r²SCAN+SOC predicts that SrCuZn2Ga [Imm2] has a volume per atom of 19.4 Å3/atom.